First-principles data

Formula, Symmetry, Case, Method, Remark, Formation enthalpy [eV/atom], measured
W2MoS5Se, Cm, -, MS2, doubtful: it includes the strain energy of another functional's geometry, -0.80, -
trigonal S₃Se₃Te₂W₄, "P3m1, #156", -, DFT (LDA), doubtful: it includes the strain energy of another functional's geometry, -0.59, -
tetragonal Cd₃SSe₂, "I4̄m2, #119", -, PET-OMat-S (machine-learned potential), -, -0.63, -
V7WCN5, Amm2, -, SevenNet-l3i5 (machine-learned potential), -, -0.79, -
cubic magnesium thioindate, "Fd3̄m, #227", -, DFT-PBE, doubtful: it includes the strain energy of another functional's geometry, -0.85, -
Na2TaNbO6, R3, -, MACE-MPA-0 (machine-learned potential), -, -2.70, -
rhombohedral MoRh₃Zr₂, "R3̄m, #166", -, PET-OMat-S (machine-learned potential), -, -0.52, -
rhombohedral HgSTeZn, "R3m, #160", -, DFT-PBE, -, -0.30, -
orthorhombic BrClN₂Zr₂, "Pmm2, #25", -, DFT-PBE, doubtful: it includes the strain energy of another functional's geometry, -1.75, -
HfTiN2, P-6m2, -, DFT (LDA), doubtful: it includes the strain energy of another functional's geometry, -2.09, -
hexagonal carborundum, "P6̄m2, #187", -, DFT-r2SCAN, doubtful: it includes the strain energy of another functional's geometry, 1.12, "SiC (β, cubic, F-43m): formation enthalpy -65.3 kJ/mol (298 K)"
monoclinic As₂MgO₇Zn, "C2/m, #12", "ordered, space group C2, 67% unlike pairs", SevenNet-0+D3(BJ) (machine-learned potential), -, -1.64, -
TaV2ReS8, P2/m, -, r²SCAN+D3(BJ), -, -0.94, -
rhombohedral ClCs₂I, "R3̄m, #166", -, DFT (LDA), -, -1.97, -
B2 TiZn, -, -, PET-OMAD-S (machine-learned potential), -, -0.22, -
trigonal Ga₂In₂Se₃Te, "P3m1, #156", -, PBE+D3(BJ), -, -0.43, -
luzonite-type As₄GaIn₃, "P4̄3m, #215", -, DFT (LDA), -, -0.23, -
cubic NaNdO₆Zr₂, "Fm3̄m, #225", -, MACE-MPA-0 (machine-learned potential), -, -3.08, -
trigonal AlN₂Y, "P3m1, #156", -, PET-OMat-S+D3(BJ) (machine-learned potential), -, -1.39, -
MoReP2, P-3m1, -, SCAN, -, -0.30, -
rhombohedral EuPt₅Sn, "R3̄, #148", -, PBE+U, -, -0.56, -
orthorhombic SiTaTi, "Pnma, #62", -, MACE-MPA-0 (machine-learned potential), -, -0.59, -
trigonal C₆Si₅Zr, "P3m1, #156", -, PET-OMat-S (machine-learned potential), -, -0.13, -
orthorhombic Mg₅S₇Zn₂, "Immm, #71", -, DFT-r2SCAN, -, -1.39, -